Simulation summary

Ni7PtSi8 (P-1) by r2SCAN, with the LDA for the positron → bulk positron lifetime 119 ps
MnP-type PdGe (Pnma) by r2SCAN, with the LDA for the positron → bulk positron lifetime 134 ps
Fe4SrBaO8 (P-31m) by r2SCAN, with the LDA for the positron → bulk positron lifetime 198 ps
Ti6Ni7Al16 (Fm-3m) by r2SCAN, with the LDA for the positron → bulk positron lifetime 141 ps